First-principles data

transition-state theory on HSE06-D3(BJ)//r2SCAN+rVV10 predicts that the reaction [C2H3O2]* + Ru(C6H6)(chd) → [C2H3O2]Ru(C6H6)* + chd (Ru(C6H6)(chd) = (benzene)(1,3-cyclohexadiene)ruthenium) at a full inhibitor layer of acetic acid (bound by AcOH + OH* → C2H3O2* + H2O; 3.4 per nm²), less one molecule per cell, on amorphous SiO2 surface with an OH density of 4.1 nm⁻² (supercell area 1.45 nm², p_gas = 10 Pa) (remark: not checked against measurements; from a constrained structure, not a true saddle; one patch of a glass that a learned potential made; other bonds change too; the constraint may raise the top; the slab has a lower form; the true top may be higher; with estimated vibrations) has a common logarithm of the net per-site reaction rate in s⁻¹ at 150 °C, competition from other reactions ignored of -32.1, a common logarithm of the net per-site reaction rate in s⁻¹ at 250 °C, competition from other reactions ignored of -26.3 and a common logarithm of the net per-site reaction rate in s⁻¹ at 350 °C, competition from other reactions ignored of -22.3.